First-principles data

We ran DFT-HSE06 on Bi2Rb4O5 [Cm, No. 8] and found that its theoretical band gap E_g is 4.01 eV.
When MnSnB2O6 [R-3, No. 148] is calculated with GW (G0W0@r2SCAN), the theoretical band gap E_g is 4.82 eV.
We ran DFT-HSE06 on tetragonal CsHF2 and found that its theoretical band gap E_g is 8.62 eV.
We ran DFT-HSE06 on SrCl2O4 [Ccce, No. 68] and found that its theoretical band gap E_g is 4.05 eV.
We ran DFT-HSE06 on PbCs6F8 [R-3, No. 148] and found that its theoretical band gap E_g is 6.14 eV.
When ULiI6 [P-31m, No. 162] is calculated with r2SCAN+rVV10, the theoretical band gap E_g is 1.03 eV.
When AlCo2La2 [Cmmm, No. 65] is calculated with DFT-r2SCAN, the theoretical band gap E_g is 0.00 eV.
We ran DFT-HSE06 on K4CaPu3O8 [R-3m] and found that its theoretical band gap E_g is 0.00 eV.